Task: estimate the HISS result for N on C's site with added H near the interface of SiO2 on 4H-SiC(11-20) (2.4 Å into the 4H-SiC from interface 1) (remark: one site in one model; the passivant doesn't stay bonded at the defect; its depth differs with its charge; not checked against measurements).
Answer: BE vs. free H atom (EF at 4H-SiC VB edge, positive = bound) 2.49 eV

Q: What does r²SCAN with semicore states give for a Zn atom (bonded to 4 O at 1.93 to 1.98 Å) in amorphous indium-zinc oxide (2:1 In:Zn) (defect-free, quenched sample 2) (remark: such values missed their lab check; a learned potential made the glass)?
A: The ⁶⁷Zn NQCC (C_Q) is 13.3 MHz.

Q: What does DFT-PBEsol give for wurtzite AlN with Y on 16.7% of the cation sites ((0001) film at -3% biaxial strain, one quasi-random Al40Y8N48 cell, single domain) (remark: not checked against measurements)?
A: The piezoelectric constant e33 is 1.21 C/m², the piezoelectric constant e31 is -0.85 C/m², the piezoelectric constant e15 is -0.67 C/m² and the piezoelectric modulus e31,f of a laterally clamped film is -1.31 C/m².

Q: What does HSE06 + transition-state theory with a kT/h prefactor give for an O vacancy near the interface of amorphous Al2O3 on bixbyite In2O3(001) (2.5 Å into the bixbyite In2O3 from interface 2, total charge +1, reaction: H in the O vacancy → the vacancy + H on a nearby anion) (remark: one path at one site in one model; not checked against measurements)?
A: The order of magnitude, log10(k/s⁻¹), of the forward rate with zero-point vibrational energy correction at 125 °C is -8.9 and the order of magnitude, log10(k/s⁻¹), of the forward rate with zero-point vibrational energy correction at 400 °C is 0.2.

Q: What does transition-state theory on r²SCAN+rVV10 give for the reaction Hf(NMe2)4 → Hf(NMe2)3* + NMe2* (Hf(NMe2)4 = tetrakis(dimethylamido)hafnium) on (2×1)-O/Mo(110) with 1/2 ML of O at 3-fold sites (1.12 nm² cell, gas at 10 Pa) (remark: this method missed its lab check on sticking probabilities; from a constrained structure, not a true saddle; the adsorbed molecule has a nearly broken bond; with estimated vibrations)?
A: The log₁₀ of the net reaction rate per surface site (s⁻¹) at 150 °C, side reactions ignored is -30.9, the log₁₀ of the net reaction rate per surface site (s⁻¹) at 250 °C, side reactions ignored is -22.6, the log₁₀ of the net reaction rate per surface site (s⁻¹) at 350 °C, side reactions ignored is -16.9 and the log₁₀ of the net reaction rate per surface site (s⁻¹) at 450 °C, side reactions ignored is -12.8.

Q: What does ωB97M-V//ωB97X-D3(BJ) give for the gas-phase dissociation GaMe(Me-amd)⁻ → Ga(Me-amd)⁻ (rearranged) + CH3 (Me-amd: N,N'-dimethylacetamidinato) (remark: not checked against measurements)?
A: The reaction energy for dissociation at 0 K is 2.35 eV.

Q: What does DFT-r2SCAN give for a Ga atom (neighbours O at 1.82, 1.84 and 1.89 Å; nearest metal Ga at 2.88 Å; 1.65 Å from the defect) with the most spin in its sphere at an O vacancy (charge +1; the missing O was bonded to 1 In and 3 Ga; nearest metals Ga at 1.6 Å, Ga at 1.8 Å, Ga at 2.3 Å, In at 2.4 Å and Ga at 3.2 Å) in a-InGaZnO (In:Ga:Zn = 1:3:2) (remark: not checked against measurements; a learned potential made the glass; this method's Ga and In couplings were 30 to 70% too small in two measured radicals; the isotropic part lacks core polarization; this form is never the stable one in HSE06)?
A: The isotropic ⁶⁹Ga hyperfine interaction A_iso is 677 MHz, the smallest-magnitude principal value of the ⁶⁹Ga hyperfine tensor is 625 MHz, the principal ⁶⁹Ga hyperfine coupling constant of intermediate magnitude is 634 MHz and the largest-magnitude principal value of the ⁶⁹Ga hyperfine tensor is 774 MHz.

Q: What does r²SCAN-D4//ωB97X-D3(BJ) give for the gas-phase silylation GaF3 + Si2H6 → Ga(SiH3)F2 + SiH3F (remark: not checked against measurements)?
A: The ΔrH(298 K) is -92.7 kJ/mol.

Q: What does ωB97M-V//ωB97X-D3(BJ) give for the gas-phase dissociation Rh(hfac)(cod)⁻ → Rh(hfac)⁻ + cod (cod: 1,5-cyclooctadiene, hfac: hexafluoroacetylacetonato) (remark: not checked against measurements; spin-contaminated)?
A: The reaction energy for dissociation at 0 K is 3.47 eV.

Q: What does PBEsol (partly with r²SCAN force constants) + T-matrix and Boltzmann transport give for Sn at the As position (SnAs) in zinc blende GaAs (space group #216) (charge -1, no free-carrier scattering, 1e20 defects/cm³) (remark: the same calculation in r2SCAN missed its lab check on dopants that give free carriers; the defect's scattering is probably a little low)?
A: The lattice contribution to thermal conductivity at room temperature including boundary scattering with Lb = 20 nm is 5.20 W m⁻¹ K⁻¹, the lattice contribution to thermal conductivity at room temperature including boundary scattering with Lb = 100 nm is 10.2 W m⁻¹ K⁻¹ and the lattice contribution to thermal conductivity at room temperature including boundary scattering with Lb = 1000 nm is 18.2 W m⁻¹ K⁻¹.

Task: estimate the r²SCAN with semicore states result for an O atom (bonded to 2 In and 2 Zn at 1.92 to 2.18 Å) in a-InGaZnO (In:Ga:Zn = 3:1:1) (defect-free, quenched sample 4) (remark: such values missed their lab check; a learned potential made the glass).
Answer: oxygen-17 quadrupolar coupling C_Q 2.58 MHz

Task: estimate the r²SCAN+rVV10 result for the band of the Si-H stretch of SiH3 bonded to Si (3 modes per cell) at the reacting site after the step SiH2(g) + H* → SiH3* (at a surface Si atom at a step's edge; with very narrow terraces) on H/4H-SiC(000-1) with bilayer steps (2.6 nm² cell) (remark: not checked against measurements; the product may have lower forms).
Answer: per-cell infrared absorption intensity for light polarized normal to the surface 47 km/mol

Q: What does r²SCAN on r²SCAN+rVV10 geometries give for a C atom (bonded to 2 H and 2 C; one of 2 alike) of intact adsorbed (benzene)(1,3-cyclohexadiene)ruthenium on Ru(0001), with a quarter layer of O in hcp hollows (2×2) (coverage 0.99 per nm²) (remark: the hole is probably overscreened in this small cell)?
A: The net Bader charge of the core-ionized carbon atom, core-hole charge included is -1.06 e and the gain in QTAIM electron population of the adsorbate due to the core hole (exaggerates the charge transfer) is 0.38.

Q: What does rev-vdW-DF2 give for dissociation of adsorbed HCN into CH* and N* on Al-terminated θ-CuAl2(001)?
A: The C-N separation at the saddle point for the dissociating bond is 2.21 Å, the imaginary frequency of the transition state (magnitude, rigid slab) is 305 cm^-1, the net QTAIM charge on the adsorbate in the transition state is -3.25 e and the ΔZPE‡ (forward) is -0.06 eV.

Q: What does r²SCAN molecular dynamics give for the recoil ejection of SiF from the surface of slab of Si(100)-(2×1) with each dimer atom capped by one H and 3.4 caps per nm² subsequently exchanged for F (kick along the outward normal to the group SiF as a whole, which has 3 Si-Si bonds to the surface and whose Si lies 1.51 Å below the highest atom, 1.18 nm² cell at 0 K, one trajectory after a recoil of 8.689 eV)?
A: The outward z-displacement of SiF at time 8.8 fs is 0.51 Å, the outward z-displacement of SiF at time 19.3 fs is 1.06 Å, the outward z-displacement of SiF at time 29.8 fs is 1.50 Å, the outward z-displacement of SiF at time 44.8 fs is 2.02 Å, the outward z-displacement of SiF at time 61.3 fs is 2.53 Å and the outward z-displacement of SiF at time 79.3 fs is 3.01 Å.

Task: estimate the DFT-PBEsol result for the band of the bend of OH bonded to two Al (the 3rd highest in wavenumber of 3 such; one mode per cell) at the reacting site before the step O-H* + SiMe3(NMe2) → O-SiMe3* + HNMe2 on hydroxylated α-Al2O3(0001) (15.3 bridging OH/nm²) (1.4 nm² cell) (remark: not checked against measurements; less sure, as it couples to atoms that were held).
Answer: per-cell infrared absorption intensity for light polarized normal to the surface 7.6 km/mol

Task: estimate the B2GP-PLYP-D3(BJ)//ωB97X-D3(BJ) result for dissociative electron capture by gaseous GeFBr to give GeF + Br⁻ (remark: not checked against measurements).
Answer: thermodynamic threshold (T = 0 K) 0.37 eV

Q: What does r²SCAN on r²SCAN+rVV10 geometries give for one Ne atom in low-k organosilicate glass (SiCOH) with a 1:3 CH3:Si ratio (Si30C10O55H30 supercell) (at one cell's lowest site, centred 2.57 Å from the nearest atom of the undisturbed glass, closest contact Ne to H 2.65 Å) (remark: not checked against measurements; the glass is a bond-switching model)?
A: The solution energy (relative to the free gas, negative if bound) is -0.05 eV.

Q: What does optB88-vdW//rev-vdW-DF2 give for the reaction TaF* + H* → Ta* + HF* on Al-terminated Al3Ta(110) (remark: this method puts whole depositions too far uphill)?
A: The ΔE_rxn (species adsorbed separately) is 2.05 eV.

Q: What does scalar-relativistic LDA give for an isolated Cr⁰–Au⁰ atom pair (lowest electronic state found, classical scattering by the repulsive part of the potential, by centre-of-mass energy) (remark: not checked against measurements)?
A: The momentum-transfer cross section at 100 eV is 4.32 Å², the momentum-transfer cross section at 300 eV is 2.76 Å², the momentum-transfer cross section at 1000 eV is 1.58 Å² and the momentum-transfer cross section at 3000 eV is 0.867 Å².

Q: What does transition-state theory on ωB97M-V//r²SCAN+rVV10 give for the reaction N-H* + BCl3 → N-BCl2* + HCl on amorphous Si2N2O with 1.7 NH2, 3.4 OH and 3.4 NH per nm² (1.18 nm² cell, gas at 10 Pa) (remark: not checked against measurements; its edge-sharing tetrahedra may be unusually reactive; one patch of a glass that a learned potential made; the adsorbed by-product has given its proton to another atom; the slab has a lower form; with estimated vibrations)?
A: The Arrhenius activation energy for desorption of the gaseous product at 250 °C is 0.43 eV and the log10 k_des (k_des in s⁻¹) for the gaseous product at 250 °C is 11.8.

Q: What does ωB97M-V//r²SCAN+rVV10 give for the reaction Hf(acac)3* + Cl* → Hf vacancy + HfCl(acac)3(g) at a top Hf atom (originally bonded to 4 O and 3 Cl) on chlorine-terminated m-HfO2(-111) with a Cl surface density of 9.2 nm⁻² (1.31 nm² cell) (remark: not checked against measurements; a state may be metastable; crowded by its periodic images; includes the strain of a crowded layer; may include a rearrangement of the surface)?
A: The desorption energy of the volatile etch product is 2.16 eV.

Q: What does HSE06-D3(BJ)//r²SCAN+rVV10 with a ωB97M-V cluster correction give for the reaction O-SiHCl2* + H → O-SiHCl* + HCl (ligand's removal by a hydrogen atom; following O-H* + SiHCl3 → O-SiHCl2* + HCl; the grafted Si is bonded to one O of the surface) on α-cristobalite SiO2(101) with 4.9 single silanols per nm² (1.63 nm² cell) (remark: not checked against measurements)?
A: The ΔE from infinitely separated reactants to infinitely separated products is 0.45 eV, the E(adsorbed products before desorption) − E(separated reactants) is 0.08 eV and the ΔE for desorption of the volatile product is 0.36 eV.

Task: estimate the ωB97M-V//ωB97X-D3(BJ) result for the gas-phase dissociation BMe(OMe)2⁺ → B(OMe)2 + CH3⁺ (remark: not checked against measurements).
Answer: reaction energy for dissociation at 0 K 4.40 eV

Task: estimate the r²SCAN-D4//PBE0-D3(BJ) result for the gas-phase reaction Ga(thd)3 → Ga(thd)2 + thd (thd: 2,2,6,6-tetramethyl-3,5-heptanedionato) (remark: not checked against measurements).
Answer: reaction enthalpy for bond cleavage at 298 K 407.7 kJ/mol

Task: estimate the DFT-r2SCAN result for the Y-H pair (Y_{Hf}–H_{i}) in HfZrO4 (space group #7) (polar orthorhombic phase, Hf and Zr in alternate (001) planes, charge -2, C1 symmetry, local vibrational mode: the 3rd highest of 3).
Answer: fraction of the mode's kinetic energy localized on the defect's H atom 0.93, mode kinetic energy fraction on O at 2.24 Å from the defect's H 0.03 and mode kinetic energy fraction on O at 2.27 Å from the defect's H 0.02

Q: What does ωB97X-D3(BJ) give for the reactant complex (RC) for the insertion reaction PtCl2(CO)2 + SiF2 → Pt(SiClF2)Cl(CO)2 in the gas phase (singlet)?
A: The length of the Pt–Cl bond that is cleaved in the reaction is 2.31 Å, the Mayer bond order of the reaction's scissile Pt–Cl bond is 0.66, the r(Pt–Si) for the bond made in the reaction is 3.66 Å, the Pt-Si Mayer bond order (bond formed by the reaction) is 0.03, the r(Si–Cl) for the bond made in the reaction is 2.69 Å and the Si-Cl Mayer bond order (bond formed by the reaction) is 0.32.

Q: What does rev-vdW-DF2 give for N(CH3)3 adsorbed on the Co (0001) facet (remark: this method missed its lab check on binding energies)?
A: The ΔG_ads (harmonic approximation, 200 °C, 10 Pa) is 0.26 eV, the ΔG_ads (harmonic approximation, 300 °C, 10 Pa) is 0.51 eV and the ΔG_ads (harmonic approximation, 400 °C, 10 Pa) is 0.76 eV.

Task: estimate the r²SCAN ΔSCF result for the Ti-H pair (Ti_{Si}–H_{i}) in beta-Si3N4 (charge -1, atom: Si with 4 N at 1.65 to 1.74 Å, 3.0 Å from the defect) (remark: such values missed their lab check; the frozen core may make Si's shifts 10 to 20% too large).
Answer: EB(Si 2p) − EB(Si 2p, perfect crystal) -1.00 eV, Si 2p BE shift due to initial-state effects, relative to the perfect lattice -0.95 eV and final-state contribution to the Si 2p core-level shift relative to the perfect crystal -0.05 eV

Q: What does r²SCAN+rVV10//rev-vdW-DF2 give for the reaction NH2* → NH* + H* on Al-terminated γ-TiAl(110) (remark: the same calculation in rev-vdW-DF2 missed its lab check; the slab's lower magnetic state isn't used)?
A: The forward barrier Ea,fwd, referenced to the adsorbed reactant is 0.99 eV.

Q: What does a mean-field microkinetic model on RPBE//rev-vdW-DF2 (worse than guessing on published processes) give for ABC-type thermal ALD of RhAl on Al/Rh-terminated RhAl(110) (A = [RhCl(CO)2]2, B = Al(CH3)2Cl, C = H2) (doses: 10 Pa for 2 s then 100 Pa for 10 s then 100 Pa for 10 s, with 5 s purges) (remark: this model missed its lab check; growth from the precursor alone may be false; the model has no sink for the precursor's carbon, so any that stays limits growth; self-limited growth, off the film's composition)?
A: The net Al loading per cycle at T = 200 °C is 0.011 atoms/nm² and the net Rh loading per cycle at T = 200 °C is 18 atoms/nm².

Q: What does a collision-limit estimate on r²SCAN-D4//PBE0-D3(BJ) give for the gas-phase reaction [SnH2]2 → 2 SnH2 (remark: not checked against measurements)?
A: The log10 of an upper bound on the high-pressure rate constant in s⁻¹ at 200 °C is -1.9, the log10 of an upper bound on the high-pressure rate constant in s⁻¹ at 300 °C is 1.4 and the log10 of an upper bound on the high-pressure rate constant in s⁻¹ at 400 °C is 3.7.